Task: estimate the PBEsol on r2SCAN geometries result for a single interstitial Nb atom in a-Zr41Si11N48 (initial guess: largest voids, structure relaxed, mean across sites) (remark: the same calculation in r2SCAN missed its lab check; a learned potential made the glass; some hops end in hardly any well; the glass settled further at some sites; single hops understate the barrier to diffusion).
Answer: lowest single-hop migration barrier 1.08 eV

Task: estimate the RPBE on r2SCAN geometries result for a single interstitial P atom in a-Ti47N33O20 (initial guess: largest voids, structure relaxed, mean across sites) (remark: the same calculation in r2SCAN missed its lab check; a learned potential made the glass; the glass settled further at some sites; some hops don't start from their lowest state; single hops understate the barrier to diffusion).
Answer: lowest single-hop migration barrier 1.54 eV and E_sol at the saddle point of the easiest hop, referenced to bulk P 1.63 eV

Q: What does PBEsol on r2SCAN geometries give for a single interstitial Pd atom in a-Ta4N (initial guess: largest voids, structure relaxed, mean across sites) (remark: the same calculation in r2SCAN missed its lab check; a learned potential made the glass; single hops understate the barrier to diffusion)?
A: The lowest single-hop migration barrier is 2.04 eV and the E_sol at the saddle point of the easiest hop, referenced to bulk Pd is 1.29 eV.

Task: estimate the r2SCAN result for a single interstitial Re atom in a-Ru46W28N26 (initial guess: largest voids, structure relaxed, mean across sites) (remark: this method missed its lab check; a learned potential made the glass; single hops understate the barrier to diffusion).
Answer: lowest single-hop migration barrier 1.57 eV